Simulation summary

crystal  space group  method  volume [Å³/atom]
SnGeSi4  Imm2  SevenNet-l3i5 (machine-learned potential)  23.2
Hf2 O16 Si4 Sn1 Zr1  Immm, no. 71  r2SCAN  10.1
Al1 In2 N4 Y1  Pmm2, no. 25  PBE  12.5
InAl2P3  P3m1  GFN1-xTB (tight binding)  23.1